Computed values

Task: estimate the r2SCAN+rVV10 result for the clean Ru(10-10) surface after uptake of 26.2 F atoms/nm² (0.92 nm^2 surface supercell) (remark: a rebuilt layer, which a real surface needn't reach; from a provisional projection; its electronic state is in doubt; r2SCAN+rVV10's magnetism here may be an artefact).
Answer: ⟨ICOHP⟩ of intact Ru–Ru back bonds prior to surface modification (lifted surface Ru bearing 6 added F) -1.46 eV and average ICOHP of the intact back bonds to Ru after modification, for a lifted surface Ru atom bonded to 6 added F -0.07 eV